First-principles data

formula  symmetry  case  theory  remark  energy of formation [eV]
hexagonal Au2Cu  P-62m  neutral N in an interstitial position (N(i)), gold-rich, 27 atoms/cell  r²SCAN-L  doubtful: it includes the strain energy of another functional's geometry  2.87
orthorhombic Si2GeSn  Ama2  neutral Sn vacancy (V(Sn)), 32 atoms per supercell, pure elements as reference  r²SCAN+SOC  doubtful: it includes the strain energy of another functional's geometry  0.17
ScCo4Al8  I4/mmm  neutral Sc-on-Co antisite, 26-atom cell, from the pure elements  TM  doubtful: it includes the strain energy of another functional's geometry  2.14
tetragonal Zn4Se3Te  I-42m  neutral Zn-on-Te antisite (Zn(Te)), 32 atoms per supercell, pure elements as reference  GGA-PBEsol  doubtful  3.63
hexagonal MnFe6Ga  P-6m2  neutral Fe vacancy (V(Fe)) (site 2 of 2), 24 atoms per supercell, pure elements as reference  GGA-PBEsol  doubtful  2.02
tetragonal HfPt6Ag  P4/mmm  neutral Pt vacancy (V(Pt)) (next to 4 Ag and 8 Pt), 32 atoms per supercell, pure elements as reference  HSE  doubtful: it includes the strain energy of another functional's geometry  1.62
YPt2Al  R-3m  neutral Al-on-Pt antisite, 32-atom cell, from the pure elements  MACE-MPA-0 (machine-learned potential)  doubtful: the cell, or its vacuum, may be too small for this result  1.02
Au5Ag2Cu  C2/m  neutral Cu vacancy, 32-atom cell, from the pure elements  r²SCAN+SOC  doubtful: it includes the strain energy of another functional's geometry  0.37
Sc4GeTeSe2  P2/m  neutral Se vacancy (site 2 of 2), 32-atom cell, from the pure elements  GGA-PBEsol  -  3.99
hexagonal Nb4ZnAlC2  P-6m2  neutral Zn-on-C antisite (Zn(C)), 32 atoms per supercell, pure elements as reference  GGA-PBEsol  -  5.53
PtNiCu2  I4/mmm  neutral Ni-on-Cu antisite, 32-atom cell, from the pure elements  r²SCAN  doubtful: the cells may be in different spin or electronic states, so their differences needn't come from the stated change  -0.17
tetragonal CaNbPd6  P4/mmm  neutral Ca vacancy (V(Ca)), 32 atoms per supercell, pure elements as reference  GGA-PBEsol  doubtful  3.76
orthorhombic Pd3Sb2  Ibam  neutral Pd interstitial (Pd(i)), palladium-rich, 30 atoms/cell  GGA-PBEsol  -  0.54
B2 ScIr  Pm-3m  neutral Sc-on-Ir antisite, 32-atom cell, Ir-rich  vdW-DF-cx  doubtful: it includes the strain energy of another functional's geometry  4.40
orthorhombic Cd2OS  Cmc2_1  neutral Cd vacancy (V(Cd)) (4-fold site), 32 atoms per supercell, pure elements as reference  HSE  doubtful: it includes the strain energy of another functional's geometry  4.96
tetragonal Sc4TiAl3  P4/mmm  neutral Ti vacancy (V(Ti)), 32 atoms per supercell, pure elements as reference  GGA-PBEsol  -  0.22
rhombohedral WRu3Ge4  R3  neutral Ge-on-Ru antisite (Ge(Ru)), 32 atoms per supercell, pure elements as reference  SevenNet-0 (machine-learned potential)  -  1.25
orthorhombic Sr5Ge2Sb  Fmmm  neutral Sb vacancy (V(Sb)), 32 atoms per supercell, pure elements as reference  vdW-DF2  doubtful: it includes the strain energy of another functional's geometry  3.48
tetragonal Pt9ZnSn2  P4/mmm  neutral Zn-on-Pt antisite (Zn(Pt)) (site 3 of 4), 24 atoms per supercell, pure elements as reference  HSE  doubtful: it includes the strain energy of another functional's geometry  -0.11
RhPt2Cu8  C2/m  neutral C interstitial, 33-atom cell, from the pure elements  PET-OMat-S (machine-learned potential)  -  1.69
triclinic NbMoS2Se2  P-1  neutral Se-on-S antisite (Se(S)) (next to 2 Mo and 1 Nb), 24 atoms per supercell, pure elements as reference  rVV10  doubtful: it relaxed to a cell whose proportions differ from the given one's by over 8%  0.55
rhombohedral Sc6IrO12  R-3  neutral Ir-on-Sc antisite (Ir(Sc)), 38 atoms per supercell, pure elements as reference  r²SCAN  -  8.46
monoclinic AuCu7Sn8  P2/m  neutral H in an interstitial position (H(i)), 32 atoms per supercell, pure elements as reference  HSE  doubtful: it includes the strain energy of another functional's geometry  0.92
Hg7STe6  I-4m2  neutral Hg vacancy (site 1 of 4), 28-atom cell, from the pure elements  DFT-LDA  -  1.51